* amorphous Ga-Zn-O with Ga:Zn = 1:5, Zn atom (bonded to 4 O at 1.88 to 2.06 Å), undefected host, quenched structure no. 5: LAK on r²SCAN geometries (remark: such values missed their lab check; a learned potential made the glass) quadrupole coupling C_Q of ⁶⁷Zn 22.8 MHz